rev-vdW-DF2 gives the band of the O-H stretch of OH bonded to Si (2 modes per cell) at the reacting site before the step O-H* + SiMe2(NMe2)2 → O-SiMe2(NMe2)* + HNMe2 on α-cristobalite SiO2(101) with 4.9 single silanols per nm² (1.6 nm² cell) a mean bond length ⟨r⟩ of the stretching bonds of 0.976 angstrom.

rev-vdW-DF2 gives the band of the symmetric Si-H stretch of SiH2 bonded to Ge and Si (one mode per cell) at the reacting site before the step SiH2* → SiH* + H* (bridging neighbouring atoms of two dimers in one row (Si and Ge)) on 2×1 Si(001) surface (clean except at the reaction site) (2.4 nm² cell) a mean bond length ⟨r⟩ of the stretching bonds of 1.504 angstrom.